Simulation summary

When the reaction Ge-O + HF → Ge-F + H-O of one molecule with one Ge-O bond in GeO2 glass (at one 1.76 Å bond picked as typical, with the attacked Ge bonded to O at 1.75, O at 1.76, O at 1.77 and O at 1.77 Å, and the leaving O to 2 Ge at an angle of 126° to the bond, before the molecule comes) is calculated with r2SCAN+rVV10 (remark: a learned potential made the glass), the attacked-Ge Bader charge is 2.48 e and the net atomic charge of the leaving O from Bader analysis is -1.25 e.